Computed values

We ran r2SCAN on LiIrZnH$_6$ (F$\bar{4}$3m) and found that its E$_{form}$ is -0.24 eV atom⁻¹.